Ca2YMgSe4 [P2/m] / DFT (r2SCAN) / resistivity–mean free path product along the worst axis 34.5 ×10⁻¹⁶ Ω m²
MnNi5As [P4/mmm] / DFT (r2SCAN) / resistivity–mean free path product along the worst axis 13.0 ×10⁻¹⁶ Ω m² / degree of transport spin polarisation 55 %
BaSn3 [R-3m] / DFT (r2SCAN) / resistivity–mean free path product along the worst axis 34.3 ×10⁻¹⁶ Ω m²
Ag3Mn2Cl8 [C2/m] / r2SCAN+U+rVV10 / resistivity–mean free path product along the worst axis 785 ×10⁻¹⁶ Ω m² / degree of transport spin polarisation 100 %
V5Mo4Re [P4/mmm] / DFT (r2SCAN) / resistivity–mean free path product along the worst axis 9.99 ×10⁻¹⁶ Ω m²
theta-CuGa2 [P4/mmm] / DFT (r2SCAN) / resistivity–mean free path product along the worst axis 13.1 ×10⁻¹⁶ Ω m²
Y2NiCu [P21/m] / DFT (r2SCAN) / resistivity–mean free path product along the worst axis 26.2 ×10⁻¹⁶ Ω m²
CdPd2PtO6 [Cmmm] / DFT (r2SCAN) / resistivity–mean free path product along the worst axis 952 ×10⁻¹⁶ Ω m²
Sr2CaSn8 [C2/m] / DFT (r2SCAN) / resistivity–mean free path product along the worst axis 40.5 ×10⁻¹⁶ Ω m²
DyCuSn [P63/mmc] / DFT (r2SCAN) / resistivity–mean free path product along the worst axis 45.1 ×10⁻¹⁶ Ω m²
FeInUS3 [Cmcm] / DFT (r2SCAN) / resistivity–mean free path product along the worst axis 457 ×10⁻¹⁶ Ω m² / degree of transport spin polarisation -100 %
Ca2Co4Ge3P [P4mm] / DFT (r2SCAN) / resistivity–mean free path product along the worst axis 17.0 ×10⁻¹⁶ Ω m² / degree of transport spin polarisation 10 %